First-principles data

Compound; System; Functional; Remark; Result
SiF₃-OSiF₃ cluster model of SiO₂ at the second transition state of silicon–oxygen bond scission by HF₂⁻ in aqueous medium; "3 further explicit waters, etchant at 1 mol/L, associative path; at this point: Si-F forms and H transfer"; ωB97M-V/SMD//B3LYP-D4; -; "Si(central)–O(leaving) Wiberg index 0.60; q_IAO(central Si) 2.05 e; q_IAO(leaving O) -1.02 e; Wiberg bond index of the forming Si–F bond 0.07"
alpha-Al₂O₃; substitutional Si on the Al site (Si(Al)), spin magnetic moments of 0 and 1 μB in charge states -1 and -2, respectively; HISS; it has rearranged away from the named sites; "generalised configuration coordinate offset ΔQ between the -1 and -2 charge states 3.63 amu^½ Å; largest shift in atomic position between the relaxed -1 and -2 charge states 0.42 angstrom"